Calculated properties

crystal	space group	theory	result
tetragonal HfNbSi2As2	P4mm	r2SCAN	mean Bader charge on hafnium atoms 1.63 e; mean Bader charge on niobium atoms 1.20 e; mean Bader charge on silicon atoms -0.51 e; mean Bader charge on arsenic atoms -0.90 e
hexagonal Cr4GeC2S	P-6m2	r2SCAN	mean Bader charge on chromium atoms 1.21 e; mean Bader charge on germanium atoms -0.63 e; mean Bader charge on carbon atoms -1.58 e; mean Bader charge on sulfur atoms -1.07 e
orthorhombic YPtZn	Cmcm	r2SCAN	mean Bader charge on yttrium atoms 1.73 e; mean Bader charge on platinum atoms -1.75 e; mean Bader charge on zinc atoms 0.03 e
tetragonal BiCrHfO6	P42nm	r2SCAN+U	mean Bader charge on bismuth atoms 2.63 e; mean Bader charge on chromium atoms 1.95 e; mean Bader charge on hafnium atoms 2.75 e; mean Bader charge on oxygen atoms -1.22 e
SrIr4In8	I4/mmm	r2SCAN	mean Bader charge on strontium atoms 1.36 e; mean Bader charge on iridium atoms -1.11 e; mean Bader charge on indium atoms 0.39 e
β-HfNi3	-	r2SCAN	mean Bader charge on hafnium atoms 1.63 e; mean Bader charge on nickel atoms -0.54 e
Ba2NiP	R3m	r2SCAN+rVV10	mean Bader charge on barium atoms 0.84 e; mean Bader charge on nickel atoms -0.30 e; mean Bader charge on phosphorus atoms -1.25 e
orthorhombic La6RuZn2	Amm2	r2SCAN	mean Bader charge on lanthanum atoms 0.75 e; mean Bader charge on ruthenium atoms -1.82 e; mean Bader charge on zinc atoms -1.33 e
Cs3B6H12S4Br	P63mc	r2SCAN	mean Bader charge on cesium atoms 0.87 e; mean Bader charge on boron atoms 1.80 e; mean Bader charge on hydrogen atoms -0.64 e; mean Bader charge on sulfur atoms -1.24 e; mean Bader charge on bromine atoms -0.83 e
orthorhombic Ca2Rh5Sn4	Fmmm	r2SCAN	mean Bader charge on calcium atoms 1.45 e; mean Bader charge on rhodium atoms -0.84 e; mean Bader charge on tin atoms 0.32 e
Ni2VSe4	P-42m	r2SCAN+rVV10	mean Bader charge on nickel atoms 0.41 e; mean Bader charge on vanadium atoms 1.35 e; mean Bader charge on selenium atoms -0.54 e
orthorhombic Mg8IrAg2	Immm	r2SCAN	mean Bader charge on magnesium atoms 1.44 e; mean Bader charge on iridium atoms -5.33 e; mean Bader charge on silver atoms -3.09 e
tetragonal ScFe2BP	I4mm	r2SCAN	mean Bader charge on scandium atoms 1.61 e; mean Bader charge on iron atoms 0.24 e; mean Bader charge on boron atoms -0.71 e; mean Bader charge on phosphorus atoms -1.38 e
triclinic Cs3Am2Cl8	P-1	r2SCAN+rVV10	mean Bader charge on cesium atoms 0.87 e; mean Bader charge on americium atoms 1.81 e; mean Bader charge on chlorine atoms -0.78 e
triclinic CrTa2F12	P-1	r2SCAN+U+rVV10	mean Bader charge on chromium atoms 1.66 e; mean Bader charge on tantalum atoms 3.28 e; mean Bader charge on fluorine atoms -0.68 e
NbAuGa	P21/m	r2SCAN	mean Bader charge on niobium atoms 0.64 e; mean Bader charge on gold atoms -0.57 e; mean Bader charge on gallium atoms -0.07 e